Task: estimate the r2SCAN result for a Zr monovacancy in ordered Hf0.5Zr0.5O2 (Pc) (polar orthorhombic phase, Hf and Zr in alternate (001) planes, charge -4, atom: Zr with 7 O at 1.92 to 2.31 Å, 3.7 Å from the defect).
Answer: ground-state Bader charge of Zr 2.62 e and change in Zr Bader charge relative to the perfect crystal -0.05 e